First-principles data

Zr3Al4C6 (space group R-3m, no. 166); DFT-r2SCAN; E_f -0.58 eV atom⁻¹
ScWSi (space group P-62m, no. 189); DFT (LDA); theoretical Eg 0.00 eV
RaAg2BiSb (space group P4/nmm); r²SCAN+rVV10; compression modulus 54 GPa
Nb4CoSi (space group P4/mcc, no. 124), He at an interstitial site; DFT-r2SCAN; binding energy of a single interstitial He atom -3.33 eV; ΔV on adding one He atom 5.6 Å^3; change in the cell's net magnetic moment due to a single helium interstitial 0.00 μ_B